Crystal & Case & Functional & Remark & Shortest bond length Ir-Ir [Å] & Longest bond length Ir-Ir [Å] & Bond length Ir-Cl (to the adsorbate) [Å] \\
\hline
pristine iridium (111) substrate & surface Ir atom (bonded to 9 Ir, and to Cl of the adsorbate; level with the adsorbate-free surface's top heavy atom; one of 5 alike) beside reacted WCl6 (split into Cl5W (on Ir) and Cl (on Ir)), coverage 0.98 per nm² & r2SCAN+rVV10 & other products may be lower & 2.64 & 2.76 & 2.47 \\